DFT results

magnesium methanide (Mg2C) (No. 225), (111) facet, 15.7 Å slab / SCAN / electron affinity χ: 2.0 eV
LaIrAs2 (R-3m), (11-20) surface, 8.1 Å film / r²SCAN (remark: doubtful) / density of states N(E) averaged over approximately E_F ± 0.2 eV: 0.369 states/eV per atom
Lu2ScHfN4 (Cmmm) / r²SCAN / atomic volume: 12 Å^3/atom
Pd7CuP2(100) surface (No. 139), 7.8 Å slab / r2SCAN+SOC (remark: doubtful: it includes the strain energy of another functional's geometry) / surface energy: 1.3 J m⁻²
CsKNiC4N4 (No. 15), V_K^{×}, 44 atoms per supercell / HSE (remark: doubtful: the run may have ended in a false, metastable or unconverged electronic or spin state) / calculated largest energy gap near the Fermi level: 2.034 eV / max. atomic spin moment m_s: 0.444 μ_B
Ti3W (Cmcm) / r²SCAN / atomic volume: 17 Å^3/atom
Co2Au10In3Sn (No. 8) / HSE / density of states N(E) averaged over approximately E_F ± 0.4 eV: 0.258 states/eV per atom / spin polarisation near the Fermi level: -2.41 % / max. atomic spin moment m_s: 2.007 μ_B
aluminum orthoniobate (AlNbO4) (No. 15), (010) facet, 10.1 Å slab / HSE / surface energy: 1.5 J m⁻²
Mg3MnO4(100) surface (No. 139), 4.3 Å slab / r2SCAN+rVV10 (remark: not the ground state; doubtful: it includes the strain energy of another functional's geometry) / surface energy: 1.1 J m⁻²
Ag3Al5 (No. 8) / PET-OMat-S (machine-learned potential) / ΔE_f: 0.0 eV/atom
BaCu2Si (R-3m), Li substituting for Cu, 1 in 16 / r²SCAN / density of states N(E) averaged over approximately E_F ± 0.4 eV: 0.398 states/eV per atom
Rb4KI5(001) surface (No. 139), 18.1 Å slab / GGA-PBEsol / valence band maximum below the vacuum level: 5.6 eV
CdSnSCl2 (Cmcm) / HSE12s / electron effective mass: 0.43 m₀
ZrSnSe4 (No. 31), two-dimensional (2D) nanosheet, thickness of 3 layers / HSE06+D3(BJ) (remark: doubtful) / electron affinity χ: 6.0 eV
Ta10AlZn (C2/m) / r²SCAN / atomic volume: 18 Å^3/atom
WMoSSe3 (Pm), sheet, 1 layer / LDA (remark: doubtful) / valence band maximum below the vacuum level: 5.8 eV